underdense amorphous InGaZnO4 of density 5.24 g/cm³, O atom (bonded to 1 In and 2 Ga; 2.55 Å from the defect) at an O vacancy holding one H (charge -1; as H on metal; the missing O was bonded to 1 In, 1 Ga and 1 Zn; nearest metals Zn at 1.5 Å, Ga at 1.9 Å, In at 2.2 Å, Zn at 2.7 Å and In at 3.1 Å)
functional: r2SCAN
remark: not checked against measurements; a learned potential made the glass; metals trap two of the electrons, and in HSE06 such forms are almost never as stable as charge +1; without the cell's charged background, about 0.2 eV higher per unit of positive charge; with the core hole its sign may differ
initial-state O 1s binding-energy shift (relative to its element's mean in the defect-free film): -0.21 eV
initial-state O 1s binding-energy shift (relative to the same atom without the defect): -0.37 eV